First-principles data

Mo₂WNb in #71 was studied in DFT-r2SCAN, where its reflectance at 450 nm equals 60 %, its reflectance at 550 nm equals 59 %, its reflectance at 633 nm equals 60 % and its reflectance at 650 nm equals 61 %. Within DFT-r2SCAN, Sr2ScPt3Ge4 in P-4m2 is found to have a reflectance at 450 nm of 51 %, a reflectance at 550 nm of 52 %, a reflectance at 633 nm of 50 % and a reflectance at 650 nm of 51 %. Within DFT-r2SCAN, Al₂Ru₃Ge in #65 is found to have a reflectance at 450 nm of 41 %, a reflectance at 550 nm of 31 %, a reflectance at 633 nm of 23 % and a reflectance at 650 nm of 23 %. Within DFT-r2SCAN, GaAg₃Ca₄ in #123 is found to have a reflectance at 450 nm of 46 %, a reflectance at 550 nm of 59 %, a reflectance at 633 nm of 69 % and a reflectance at 650 nm of 69 %. Bi₂YLi₃ in #164 was studied in DFT-r2SCAN, where its reflectance at 450 nm equals 45 %, its reflectance at 550 nm equals 42 %, its reflectance at 633 nm equals 46 % and its reflectance at 650 nm equals 47 %. Sn₅Y in #59 was studied in DFT-r2SCAN, where its reflectance at 450 nm equals 74 %, its reflectance at 550 nm equals 76 %, its reflectance at 633 nm equals 74 % and its reflectance at 650 nm equals 74 %. Al₂PdLaGe in #107 was studied in DFT-r2SCAN, where its reflectance at 450 nm equals 53 %, its reflectance at 550 nm equals 54 %, its reflectance at 633 nm equals 55 % and its reflectance at 650 nm equals 55 %. Within DFT-r2SCAN, SnPtNb₁₄ in #65 is found to have a reflectance at 450 nm of 53 %, a reflectance at 550 nm of 60 %, a reflectance at 633 nm of 64 % and a reflectance at 650 nm of 64 %.